Calculated properties

TASK predicts that S on O's site near the interface of amorphous HfO2 on monolayer MoS2 (6.0 Å into the amorphous HfO2 from interface 1, at a site bonded to 3 Hf) (remark: one site in one model; shallow levels aren't counted) has an equilibrium charge state at E_F = E_VBM of monolayer MoS₂ of 2 e and an equilibrium charge state (E_F at the 1L-MoS₂ CBM) of 0.00 e.